Computed values

A15 Mo3Si in Pm-3n, Li substituting for Si, 1 in 8 / r2SCAN / lattice constant a: 4.883 Å / mean distance from the doped site to its 12 nearest neighbours: 2.731 Å / change in volume per atom: -0.111 %
Cs4HF3 in Pm-3m, substitutional O on the F site (O_F), 1 of 12 replaced / r2SCAN / lattice constant a: 6.076 Å / mean distance from the doped site to its 6 nearest neighbours: 3.071 Å / change in volume per atom: 0.511 %
Ni3Fe in P4/mmm, substitutional Li on the Ni site (Li_Ni) (next to 12 Ni), 1 of 24 replaced / r2SCAN / lattice constant a: 2.486 Å / lattice constant c: 7.021 Å / mean distance from the doped site to its 12 nearest neighbours: 2.491 Å / change in volume per atom: 0.079 %
In4P2AsSb in P-4m2, substitutional Sn on the Sb site (Sn_Sb), 1 of 4 replaced / r2SCAN / lattice constant a: 4.296 Å / lattice constant c: 12.42 Å / mean distance from the doped site to its 4 nearest neighbours: 2.789 Å / change in volume per atom: 0.091 %